Relaxed structures from a DFT study of the reaction H2O → OH* + H* (dissociative adsorption) on bare Ti(0001)

They can include metastable forms and reference structures, such as a clean host or a free molecule. Learned potentials proposed many of the starting structures, and made any amorphous part.

A slab (H2OTi64, net moment 0.8 μB), relaxed in r2SCAN+rVV10 with the first 32 atoms held:
67
Lattice="11.7103 0 0 -5.8552 10.1414 0 0 0 25" pbc="T T F"
Ti 0 1.69 6
Ti 2.928 1.69 6
Ti 5.855 1.69 6
Ti 8.783 1.69 6
Ti -1.464 4.226 6
Ti 1.464 4.226 6
Ti 4.391 4.226 6
Ti 7.319 4.226 6
Ti -2.928 6.761 6
Ti 0 6.761 6
Ti 2.928 6.761 6
Ti 5.855 6.761 6
Ti -4.391 9.296 6
Ti -1.464 9.296 6
Ti 1.464 9.296 6
Ti 4.391 9.296 6
Ti 1.464 0.845 8.313
Ti 4.391 0.845 8.313
Ti 7.319 0.845 8.313
Ti 10.246 0.845 8.313
Ti 0 3.381 8.313
Ti 2.928 3.381 8.313
Ti 5.855 3.381 8.313
Ti 8.783 3.381 8.313
Ti -1.464 5.916 8.313
Ti 1.464 5.916 8.313
Ti 4.391 5.916 8.313
Ti 7.319 5.916 8.313
Ti -2.928 8.451 8.313
Ti 0 8.451 8.313
Ti 2.928 8.451 8.313
Ti 5.855 8.451 8.313
Ti 7.322 4.271 10.74
Ti -1.503 9.272 10.741
Ti 4.423 9.277 10.748
Ti -0.012 1.708 10.762
Ti 2.933 1.716 10.76
Ti 5.921 1.651 10.793
Ti 8.723 1.656 10.795
Ti -1.45 4.208 10.762
Ti 1.467 4.224 10.793
Ti 4.372 4.208 10.759
Ti -2.934 6.765 10.777
Ti 0.021 6.755 10.762
Ti 2.905 6.762 10.763
Ti 5.859 6.758 10.774
Ti -4.386 9.293 10.775
Ti 1.464 9.363 10.795
Ti 4.398 0.835 12.911
Ti 10.24 0.84 12.931
Ti 1.464 0.85 12.948
Ti 5.866 3.379 12.91
Ti 8.768 3.375 12.922
Ti -1.464 5.914 12.949
Ti 4.386 5.914 12.948
Ti -0.004 8.465 12.92
Ti 2.928 8.459 12.931
Ti 0 3.38 12.99
Ti 2.934 3.378 12.998
Ti 1.464 5.916 12.991
Ti 7.32 5.921 12.99
Ti -2.933 8.446 12.991
Ti 5.864 8.446 12.981
Ti 7.326 0.84 13.23
O 7.247 0.881 15.44
H 6.431 0.439 15.719
H 7.166 1.805 15.722

A slab (H2OTi64, net moment 1.2 μB), relaxed in r2SCAN+rVV10 with the first 32 atoms held:
67
Lattice="11.7103 0 0 -5.8552 10.1414 0 0 0 25" pbc="T T F"
Ti 0 1.69 6
Ti 2.928 1.69 6
Ti 5.855 1.69 6
Ti 8.783 1.69 6
Ti -1.464 4.226 6
Ti 1.464 4.226 6
Ti 4.391 4.226 6
Ti 7.319 4.226 6
Ti -2.928 6.761 6
Ti 0 6.761 6
Ti 2.928 6.761 6
Ti 5.855 6.761 6
Ti -4.391 9.296 6
Ti -1.464 9.296 6
Ti 1.464 9.296 6
Ti 4.391 9.296 6
Ti 1.464 0.845 8.313
Ti 4.391 0.845 8.313
Ti 7.319 0.845 8.313
Ti 10.246 0.845 8.313
Ti 0 3.381 8.313
Ti 2.928 3.381 8.313
Ti 5.855 3.381 8.313
Ti 8.783 3.381 8.313
Ti -1.464 5.916 8.313
Ti 1.464 5.916 8.313
Ti 4.391 5.916 8.313
Ti 7.319 5.916 8.313
Ti -2.928 8.451 8.313
Ti 0 8.451 8.313
Ti 2.928 8.451 8.313
Ti 5.855 8.451 8.313
Ti 4.346 4.281 10.73
Ti 7.364 4.28 10.729
Ti 0 6.684 10.732
Ti 0.001 1.686 10.764
Ti 2.982 1.693 10.784
Ti 5.856 1.667 10.82
Ti 8.729 1.693 10.784
Ti -1.469 4.186 10.778
Ti 1.469 4.186 10.777
Ti -2.889 6.796 10.774
Ti 2.89 6.796 10.775
Ti 5.855 6.757 10.781
Ti -4.396 9.281 10.774
Ti -1.487 9.332 10.764
Ti 1.488 9.332 10.765
Ti 4.396 9.281 10.772
Ti 5.855 3.492 12.838
Ti 0 8.347 12.838
Ti 10.234 0.854 12.949
Ti 1.479 0.856 12.951
Ti 0.001 3.367 12.985
Ti 2.97 3.362 12.971
Ti 8.738 3.361 12.97
Ti -1.476 5.874 12.968
Ti 1.478 5.874 12.968
Ti 4.369 5.958 12.97
Ti 7.343 5.957 12.967
Ti -2.919 8.47 12.985
Ti 2.923 8.47 12.986
Ti 5.855 8.466 12.984
Ti 4.408 0.813 13.074
Ti 7.301 0.811 13.079
O 5.861 0.858 14.904
H 5.848 0.064 15.464
H 5.849 1.652 15.465

A slab (H2OTi64, net moment 0.9 μB), relaxed in r2SCAN+rVV10 with the first 32 atoms held:
67
Lattice="11.7103 0 0 -5.8552 10.1414 0 0 0 25" pbc="T T F"
Ti 0 1.69 6
Ti 2.928 1.69 6
Ti 5.855 1.69 6
Ti 8.783 1.69 6
Ti -1.464 4.226 6
Ti 1.464 4.226 6
Ti 4.391 4.226 6
Ti 7.319 4.226 6
Ti -2.928 6.761 6
Ti 0 6.761 6
Ti 2.928 6.761 6
Ti 5.855 6.761 6
Ti -4.391 9.296 6
Ti -1.464 9.296 6
Ti 1.464 9.296 6
Ti 4.391 9.296 6
Ti 1.464 0.845 8.313
Ti 4.391 0.845 8.313
Ti 7.319 0.845 8.313
Ti 10.246 0.845 8.313
Ti 0 3.38 8.313
Ti 2.928 3.38 8.313
Ti 5.855 3.38 8.313
Ti 8.783 3.38 8.313
Ti -1.464 5.916 8.313
Ti 1.464 5.916 8.313
Ti 4.391 5.916 8.313
Ti 7.319 5.916 8.313
Ti -2.928 8.451 8.313
Ti 0 8.451 8.313
Ti 2.928 8.451 8.313
Ti 5.855 8.451 8.313
Ti 7.316 4.266 10.743
Ti -1.502 9.279 10.743
Ti 4.432 9.272 10.738
Ti -0.003 1.716 10.762
Ti 2.938 1.709 10.762
Ti 5.913 1.656 10.796
Ti 8.72 1.654 10.79
Ti -1.45 4.206 10.763
Ti 1.46 4.228 10.794
Ti 4.381 4.208 10.762
Ti -2.928 6.762 10.773
Ti 0.023 6.757 10.763
Ti 2.902 6.751 10.761
Ti 5.857 6.768 10.776
Ti -4.396 9.291 10.776
Ti 1.465 9.369 10.79
Ti 4.4 0.838 12.929
Ti 10.241 0.836 12.91
Ti 5.866 3.376 12.928
Ti 8.771 3.376 12.921
Ti -0.001 8.463 12.919
Ti 2.933 8.46 12.911
Ti 1.464 0.849 12.951
Ti -0.004 3.38 12.997
Ti 2.925 3.382 12.989
Ti -1.459 5.913 12.95
Ti 1.463 5.919 12.998
Ti 4.388 5.915 12.95
Ti 7.319 5.923 12.983
Ti -2.935 8.446 12.983
Ti 5.859 8.45 12.992
Ti 7.313 0.849 13.23
O 7.389 0.801 15.436
H 8.222 1.201 15.724
H 1.561 10.016 15.72

A slab (H2OTi64, net moment 3.1 μB), relaxed in r2SCAN+rVV10 with the first 32 atoms held:
67
Lattice="11.7103 0 0 -5.8552 10.1414 0 0 0 25" pbc="T T F"
Ti 0 1.69 6
Ti 2.928 1.69 6
Ti 5.855 1.69 6
Ti 8.783 1.69 6
Ti -1.464 4.226 6
Ti 1.464 4.226 6
Ti 4.391 4.226 6
Ti 7.319 4.226 6
Ti -2.928 6.761 6
Ti 0 6.761 6
Ti 2.928 6.761 6
Ti 5.855 6.761 6
Ti -4.391 9.296 6
Ti -1.464 9.296 6
Ti 1.464 9.296 6
Ti 4.391 9.296 6
Ti 1.464 0.845 8.313
Ti 4.391 0.845 8.313
Ti 7.319 0.845 8.313
Ti 10.246 0.845 8.313
Ti 0 3.381 8.313
Ti 2.928 3.381 8.313
Ti 5.855 3.381 8.313
Ti 8.783 3.381 8.313
Ti -1.464 5.916 8.313
Ti 1.464 5.916 8.313
Ti 4.391 5.916 8.313
Ti 7.319 5.916 8.313
Ti -2.928 8.451 8.313
Ti 0 8.451 8.313
Ti 2.928 8.451 8.313
Ti 5.855 8.451 8.313
Ti 2.925 1.678 10.75
Ti -2.92 6.772 10.738
Ti 4.399 9.28 10.739
Ti 0.021 1.704 10.755
Ti 5.859 1.7 10.796
Ti 8.757 1.693 10.787
Ti -1.48 4.207 10.776
Ti 1.451 4.241 10.782
Ti 4.41 4.224 10.762
Ti 7.326 4.216 10.792
Ti 2.916 6.744 10.773
Ti 0.016 6.772 10.778
Ti 5.836 6.772 10.756
Ti -4.403 9.292 10.776
Ti -1.463 9.281 10.758
Ti 1.456 9.323 10.777
Ti 10.27 0.826 12.902
Ti 2.937 3.367 12.938
Ti -1.466 5.918 12.944
Ti 7.323 5.963 12.911
Ti 2.93 8.453 12.942
Ti 1.468 0.847 12.966
Ti 4.388 0.807 12.954
Ti 7.295 0.84 13.041
Ti -0.008 3.377 12.976
Ti 5.854 3.396 13.007
Ti 8.785 3.369 13.023
Ti 1.457 5.922 12.993
Ti 4.391 5.908 12.965
Ti -2.929 8.451 12.957
Ti 0.005 8.485 13.001
Ti 5.845 8.454 12.973
H 5.823 0.007 14.069
O 7.307 2.559 14.251
H 7.283 2.563 15.214

A slab (H2OTi64, net moment 2.8 μB), relaxed in r2SCAN+rVV10 with the first 32 atoms held:
67
Lattice="11.7103 0 0 -5.8552 10.1414 0 0 0 25" pbc="T T F"
Ti 0 1.69 6
Ti 2.928 1.69 6
Ti 5.855 1.69 6
Ti 8.783 1.69 6
Ti -1.464 4.226 6
Ti 1.464 4.226 6
Ti 4.391 4.226 6
Ti 7.319 4.226 6
Ti -2.928 6.761 6
Ti 0 6.761 6
Ti 2.928 6.761 6
Ti 5.855 6.761 6
Ti -4.391 9.296 6
Ti -1.464 9.296 6
Ti 1.464 9.296 6
Ti 4.391 9.296 6
Ti 1.464 0.845 8.313
Ti 4.391 0.845 8.313
Ti 7.319 0.845 8.313
Ti 10.246 0.845 8.313
Ti 0 3.381 8.313
Ti 2.928 3.381 8.313
Ti 5.855 3.381 8.313
Ti 8.783 3.381 8.313
Ti -1.464 5.916 8.313
Ti 1.464 5.916 8.313
Ti 4.391 5.916 8.313
Ti 7.319 5.916 8.313
Ti -2.928 8.451 8.313
Ti 0 8.451 8.313
Ti 2.928 8.451 8.313
Ti 5.855 8.451 8.313
Ti 8.785 1.667 10.719
Ti 1.45 4.238 10.746
Ti -0.004 1.698 10.786
Ti 2.944 1.668 10.778
Ti 5.845 1.688 10.782
Ti -1.46 4.233 10.756
Ti 4.421 4.235 10.76
Ti 7.303 4.202 10.78
Ti 0.002 6.742 10.762
Ti 2.919 6.745 10.775
Ti -2.911 6.757 10.779
Ti 5.854 6.78 10.785
Ti -4.403 9.283 10.779
Ti -1.478 9.319 10.772
Ti 1.471 9.318 10.768
Ti 4.411 9.298 10.782
Ti 8.822 3.338 12.937
Ti 2.902 3.406 12.893
Ti -0.005 8.429 12.906
Ti 1.461 0.832 12.969
Ti 7.341 0.894 13.034
Ti 10.198 0.862 12.997
Ti 0.012 3.396 12.968
Ti 5.823 3.363 13.043
Ti -1.468 5.906 12.981
Ti 1.461 5.919 12.98
Ti 4.402 5.915 12.973
Ti 7.322 5.896 12.961
Ti 2.932 8.449 12.955
Ti -2.931 8.458 12.97
Ti 5.856 8.46 13.004
Ti 4.422 0.845 13.055
H 8.788 1.725 14.075
O 5.857 1.695 14.313
H 5.884 1.708 15.276

A slab (H2OTi64, net moment 3.1 μB), relaxed in r2SCAN+rVV10 with the first 32 atoms held:
67
Lattice="11.7103 0 0 -5.8552 10.1414 0 0 0 25" pbc="T T F"
Ti 0 1.69 6
Ti 2.928 1.69 6
Ti 5.855 1.69 6
Ti 8.783 1.69 6
Ti -1.464 4.226 6
Ti 1.464 4.226 6
Ti 4.391 4.226 6
Ti 7.319 4.226 6
Ti -2.928 6.761 6
Ti 0 6.761 6
Ti 2.928 6.761 6
Ti 5.855 6.761 6
Ti -4.391 9.296 6
Ti -1.464 9.296 6
Ti 1.464 9.296 6
Ti 4.391 9.296 6
Ti 1.464 0.845 8.313
Ti 4.391 0.845 8.313
Ti 7.319 0.845 8.313
Ti 10.246 0.845 8.313
Ti 0 3.38 8.313
Ti 2.928 3.38 8.313
Ti 5.855 3.38 8.313
Ti 8.783 3.38 8.313
Ti -1.464 5.916 8.313
Ti 1.464 5.916 8.313
Ti 4.391 5.916 8.313
Ti 7.319 5.916 8.313
Ti -2.928 8.451 8.313
Ti 0 8.451 8.313
Ti 2.928 8.451 8.313
Ti 5.855 8.451 8.313
Ti -0.014 1.689 10.738
Ti 5.865 6.776 10.739
Ti 1.475 9.3 10.749
Ti 2.931 1.703 10.792
Ti 5.846 1.687 10.796
Ti 8.795 1.697 10.758
Ti -1.483 4.234 10.778
Ti 1.489 4.221 10.776
Ti 4.4 4.2 10.787
Ti 7.298 4.205 10.776
Ti -0.007 6.74 10.781
Ti -2.906 6.76 10.774
Ti 2.904 6.772 10.754
Ti -4.391 9.274 10.756
Ti -1.474 9.312 10.761
Ti 4.399 9.288 10.778
Ti 1.421 0.824 12.91
Ti 0 3.377 12.941
Ti 4.396 5.946 12.9
Ti 7.316 5.915 12.94
Ti 0.005 8.464 12.936
Ti 4.377 0.836 13.005
Ti 10.247 0.845 12.958
Ti 7.354 0.86 12.955
Ti 2.936 3.389 13.024
Ti 5.872 3.362 13.041
Ti 8.75 3.368 13
Ti -1.466 5.907 12.994
Ti 1.471 5.911 12.976
Ti 5.858 8.442 12.973
Ti -2.922 8.453 12.965
Ti 2.923 8.454 12.966
H 7.329 2.502 14.069
O 4.377 2.512 14.251
H 4.388 2.488 15.213
